First-principles data

[DFT-HSE06] sapphire (aluminium oxide), pair made of a magnesium atom occupying an aluminum lattice site and a magnesium atom occupying an aluminum lattice site, charge 0, spin 1, about Ci symmetry, nucleus: Al with 6 O at 1.83 to 1.98 Å, 1.96 Å from the atom with the most spin, mean of 2 alike (remark: the isotropic part lacks core polarization): ²⁷Al isotropic hyperfine coupling constant = -6.59 MHz, axial part b of the aluminum-27 hyperfine interaction (A∥ = A_iso + 2b) = 0.52 MHz
[DD-PBE0 on HSE06 geometries] aluminium nitride, pair made of a germanium atom occupying an aluminum lattice site and a beryllium atom occupying an aluminum lattice site, charge -1, spin 1/2, about Cs symmetry, nucleus: Al with 4 N at 1.86 to 1.90 Å, 3.16 Å from the atom with the most spin, mean of 2 alike (remark: this charge is never the stable one; rough, as it's sensitive to the k-mesh; the isotropic part lacks core polarization): ²⁷Al isotropic hyperfine coupling constant = 13.7 MHz, axial part b of the aluminum-27 hyperfine interaction (A∥ = A_iso + 2b) = 1.46 MHz